Computed values

| Formula | Symmetry | Case | Theory | Density of states within about 0.2 eV of the Fermi level [states/eV per atom] |
|---|---|---|---|---|
| ordered TaAs$_{0.5}$P$_{0.5}$ | Imm2, no. 44 | (010) surface, 6.8 Å film | DFT-PBEsol | 0.513 |
| Ti2SiGe3 | C2 | (100) surface, 6.5 Å film | rev-vdW-DF2 | 0.677 |